Simulation summary

Crystal; Space group; Case; Method; Result
trigonal Al15Ga32InO72; P3, #143; -; r²SCAN; mean atomic volume 9.3 A^3/atom
B2 GaRh; -; (211) face; r²SCAN+rVV10; surface energy 1.83 J m⁻²
tetragonal Ag2LiMg2; I4/mmm, #139; (001) face; r²SCAN; surface energy 0.75 J m⁻²
rhombohedral HfNb2O24P6Sn; R3, #146; -; r²SCANh; mean atomic volume 14.5 A^3/atom
orthorhombic BaCuS3Y; Cmcm, #63; -; r²SCAN; "hydrogenic donor ionization energy ED 58.2 meV; aB* of a hydrogen-like donor 8.9 angstrom; static dielectric constant for point-charge screening 14.1"
A15 GaNb3; -; -; r²SCAN, harmonic; "r2SCAN wavenumber of the lowest Γ-point optical phonon (negative when imaginary) -55 cm⁻¹; r2SCAN frequency of the highest-lying Γ phonon before the LO-TO correction 200 cm⁻¹; lowest cell-doubling phonon frequency (r2SCAN, negative if imaginary) 26 cm⁻¹; most negative vibrational frequency with the r2SCAN meta-GGA (0 if all frequencies are real) -55 cm⁻¹; maximum phonon energy ħω_max (r²SCAN) 207 cm⁻¹"
orthorhombic AgBaSe3Y; Cmcm, #63; (130) face; r²SCAN; ionisation energy 4.46 eV
orthorhombic CuSSb; Pnma, #62; -; r²SCAN+rVV10; "calculated density 5.44 g/cm^3; E_hull (compound itself excluded from the hull) 49 meV/atom; cohesive energy (E_coh) 3.53 eV/atom"
tetragonal Nb2Zr; I4/mmm, #139; (110) face; r²SCAN; vacuum work function 4.37 eV
LaPd3Si2; C2/m; (201) surface; r²SCAN; surface energy 1.44 J m⁻²
orthorhombic BiInS3; Pnma, #62; -; r²SCAN+rVV10; "calculated density 5.87 g/cm^3; E_hull (compound itself excluded from the hull) 43 meV/atom; cohesive energy (E_coh) 3.44 eV/atom"
rhombohedral C3In2N6; R-3c, #167; element: N; r²SCAN; average N 1s screening shift 1.66 eV